Co3Pa(BO3)4 in C2
functional: r2SCAN+U
distance to the next valence band of its spin: 0.00 eV

Y2RhZn16 in R3m
functional: r2SCAN
colour CIELAB (L*): 80
colour CIELAB (a*): 1
colour CIELAB (b*): -1
colour CIELAB (C*): 2

CuRe2(NH3)4O8 in P-1
functional: r2SCAN+rVV10
hole mass (along [01−1]): 2.8 m_e

Mn2NiP in I-4
functional: r2SCAN
states at the Fermi level: 0.39 per eV per atom